First-principles data

Q: What does HSE06 give for Ti at the Si position in β-trisilicon tetranitride [No. 176] (remark: less sure for a partly filled d or f shell; the host's gap may be too narrow; this method missed its lab check)?
A: The (0/1−) charge transition level above the VBM is 3.58 eV and the (0/1−) charge transition level below the CBM is 2.19 eV.